{"formula": "amorphous InGaZnO4", "case": "Ga atom (bonded to 5 O; 3.28 Å from the defect) at an O vacancy holding two H (charge 0; as two H on metals; the missing O was bonded to 2 In and 1 Ga; nearest metals In at 2.0 Å, Ga at 2.0 Å, In at 2.9 Å, Ga at 3.6 Å and Ga at 3.9 Å)", "xc": "r²SCAN", "remark": "not checked against measurements; a learned potential made the glass; includes a lasting rearrangement of the glass; with the core hole its sign may differ", "initial-state gallium 1s core-electron binding energy minus its mean value in the film without defects [eV]": -0.03, "initial-state Ga 1s core-level binding energy shift relative to the same atom in the defect-free structure [eV]": -0.07}